First-principles data

With TASK, we obtain for a sheet of GeO (Pmn21) (1 layer) an ionization potential (IP) of 6.17 eV.
Calculations on BiCsSTe(11-20) surface (R3m, #160) (13.0 Å thick) with sX-LDA yield an ionization potential (IP) of 4.48 eV.
With r2SCAN, we obtain for SnPb3S4(010) surface (C2/m, #12) (8.3 Å thick) an ionization potential (IP) of 4.64 eV.
Calculations on Cl_Br (next to 3 Na and 3 Sn) in a sheet of SnNaBr3 (1 out of 12) with vdW-DF3-opt1 yield an ionization potential (IP) of 6.56 eV.